Computed values

We ran PBEsol on Cu interface diffusion at the Ru(0001) ∥ TiN(111) CSL interface (N termination) (matched at 16:13 surface cells, rotated by 13.9°, TiN strained by 0.3% and 0.3%) (remark: the same calculation in r2SCAN missed its lab check; an idealized interface; not relaxed in its magnetic state) and found that its E$_m$ of the substitutional Cu–Ru vacancy pair along [2$\bar{1}$$\bar{1}$0] is 2.48 eV and its E$_m$ of the substitutional Cu–Ru vacancy pair along [01$\bar{1}$0] is 2.48 eV.